| crystal | theory | charge on the tantalum centre in the product by Hirshfeld partitioning [e] | charge on the silicon centre in the product by Hirshfeld partitioning [e] |
|---|---|---|---|
| gas-phase insertion TaH3Cp2 + SiHCl → TaH2(SiH2Cl)Cp2 | ωB97X-D3(BJ) | 0.24 | 0.14 |